Simulation summary

Within CAM-B3LYP+SOC, InGa$_{5}$AlSb$_{7}$ (space group No. 1) (dopant pair: middle) is found to have a calculated widest gap near the Fermi level of 2.751 eV and a calculated gap between filled and empty levels of 2.751 eV.